TiCoPtAl (Pmmm), Ni substituting for Pt, 25% Ni / GGA-PBEsol / lattice constant a: 3.213 Å / lattice constant b: 3.999 Å / lattice constant c: 4.132 Å / mean distance from the doped site to its 12 nearest neighbours: 2.641 Å / change in volume per atom: -1.624 %